r2SCAN meta-GGA run on Zr₅CSb₃ in P6₃/mcm, No. 193, (213̄0) surface finished: surface formation energy = 1.20 J/m2
HSE06 hybrid DFT run on LiLa₄ScTiO₁₀ in P2₁, No. 4 finished: computed min. direct gap = 5.11 eV, computed E_gap with SO coupling = 5.07 eV
r2SCAN+U+rVV10 run on InCrBr₇ in P6₃/mmc, No. 194 finished: V/N = 31.6 Å³/atom
r2SCAN+rVV10 run on Mo₁₃P₃N₁₂ in P6̄2m, No. 189, spin-unpolarized finished: V/N = 11.1 Å³/atom